4-layer stack of WSi2N4 in AbBcBbA BcCaCcB CaAbAaC AbBcBbA stacking, registry given bottom first, anions in caps by r²SCAN+rVV10 (remark: not checked against measurements) => wavefunction weight on layer 1 from the bottom at the conduction band edge Ec 0.00 %, wavefunction weight on layer 2 from the bottom at the conduction band edge Ec 0.00 %, wavefunction weight on layer 3 from the bottom at the conduction band edge Ec 0.00 %, wavefunction weight on layer 4 from the bottom at the conduction band edge Ec 100 %